a-InGaZnO (In:Ga:Zn = 1:1:2), O atom (bonded to 4 In; 3.52 Å from the defect) at an O vacancy holding two H (charge +2; as one H on metal and a hydroxyl; the missing O was bonded to 2 In and 2 Zn; nearest metals Zn at 1.8 Å, In at 2.1 Å, In at 2.4 Å, Zn at 3.0 Å and Ga at 3.4 Å) by DFT-r2SCAN (remark: not checked against measurements; a learned potential made the glass; without the cell's charged background, about 0.2 eV higher per unit of positive charge; with the core hole its sign may differ) -> O 1s binding energy shift in the initial-state approximation, relative to the O mean in the pristine film 0.18 eV, O 1s binding energy shift without final-state effects, relative to the same atom in the absence of the defect 0.05 eV